First-principles data

compound  space group  case  theory  remark  ²⁹Si isotropic hyperfine coupling constant [MHz]  anisotropic ²⁹Si hyperfine constant b (A∥ = a + 2b) [MHz]
diamond cubic Si  Fd-3m  C on Si's site next to N on Si's site, charge 0, spin 1/2, about C3v symmetry, nucleus: Si with 1 C at 1.90 Å and 3 Si at 2.38 to 2.41 Å, 1.9 Å from the atom with the most spin, mean of 3 alike  r2SCAN on HSE06 geometries  sensitive to the k-mesh; rough, as it's sensitive to the k-mesh; the isotropic part lacks core polarization  28.5  0.68
4H-SiC  -  vacancy–H defect pair ($\mathrm{V_{Si}}$–$\mathrm{H_{i}}$), 4H polytype, charge -2, spin 1/2, on the quasi-cubic site of Si, about C1 symmetry, nucleus: Si with 4 C at 1.83 to 1.90 Å, 1.83 Å from the atom with the most spin, the higher in isotropic coupling's size of 2 such  r2SCAN on HSE06 geometries  the isotropic part lacks core polarization  31.9  0.51